Crystal & Symmetry & Case & Method & Result \\
\hline
orthorhombic Cs3 O4 & Fdd2 & - & r2SCAN meta-GGA & average volume per atom 25 Å³ per atom \\
cubic Nb1 Ni2 Sb1 & Fm-3m & - & r2SCAN meta-GGA & ΔEf 0.0 eV atom⁻¹ \\
BaZn2O3 & Immm & - & G₀W₀@r²SCAN & computed smallest vertical QP gap minus fundamental QP gap (G₀W₀ without e–h interaction) 0.57 eV \\
Cu2In2Te3S & C2 & - & QSGW with the vertex & vertex-corrected QSGW band gap 1.12 eV; vertex-corrected QSGW direct band gap 1.12 eV \\
orthorhombic Hf1 Re1 W1 & Imma & (001) facet & r2SCAN meta-GGA & vacuum work function 4.0 eV \\
monoclinic B4 C16 N16 Rh1 Zn1 & C2/m & - & a learned potential, harmonic, on a structure that the potential relaxed and DFT didn't & minimum optical mode frequency at Γ from a machine-learning force field (MLFF, imaginary modes negative) 39 cm-1; highest Γ-point phonon frequency without LO-TO splitting (machine-learning potential) 2339 cm-1; minimum phonon frequency over cell-doubling q-points with a machine-learned interatomic potential (negative values denote imaginary frequencies) 22 cm-1; most negative phonon frequency (MLIP, 0 if no imaginary modes) 0 cm-1; phonon ω_max (MLIP) 2339 cm-1; mean phonon frequency ⟨ω⟩ (MLIP) 651 cm-1 \\
orthorhombic As1 Cu1 Ge1 Te1 & Pca2_1 & - & r²SCAN+rVV10 & ΔEf -0.1 eV atom⁻¹ \\
cubic F6 Sn1 Ti1 & Fm-3m & - & PBE0 & computed Eg^dir 4.94 eV; volumetric mass density 2.98 g/cc; energy above the convex hull of competing phases 18 meV/atom \\
orthorhombic Pt1 Zn1 Zr1 & Pnma & - & r2SCAN meta-GGA & G 28 GPa; Young's modulus 80 GPa \\
trigonal As2 Mg1 O6 & P-31m & - & r2SCAN meta-GGA & G 91 GPa; Young's modulus 228 GPa \\
orthorhombic Ge1 Pt2 Y1 & Pnma & - & r2SCAN meta-GGA & volumetric mass density 12.56 g/cc; energy above the convex hull of competing phases -18 meV/atom; cohesive energy Ec 5.93 eV atom⁻¹; total density of states (TDOS) at EF 0.32 per eV per atom \\
orthorhombic B4 Mg1 & Pnma & (100) facet & r2SCAN meta-GGA & surface energy per unit area 1.9 J/m² \\